Simulation summary

Within r2SCAN, Ru11Rh (Amm2) ((010) in-plane biaxial strain of -1.2%) is found to have a lattice parameter a of 8.430 Å, a b of 2.724 Å, a unit-cell parameter c of 13.89 Å, a volumetric mass density of 12.65 g/cm3, a ⟨dNN⟩ of 2.609 Å and a shortest Rh–neighbor distance in the first coordination shell of 2.631 Å.
Within PBE, TaNb5C2N4 (C2/m) ((010) in-plane biaxial strain of +1.6%) is found to have a density of states within about 0.4 eV of the Fermi energy of 0.390 states/eV per atom, a strain energy of 9.158 meV per atom and an average in-plane normal stress (+ tensile, − compressive) of 8.190 GPa.
TiVGa5 (Pmc21) ((010) in-plane biaxial strain of +1%) was studied in PET-OMAD-S (machine-learned potential), where its strain energy equals 2.047 meV per atom and its average in-plane normal stress (+ tensile, − compressive) equals 2.107 GPa.
Within LAK, Ta2O5 (Cm) (under +0.75% shear between [001] and [010]) is found to have a reciprocal of the direction-averaged inverse hole effective mass of 2.310 m_0.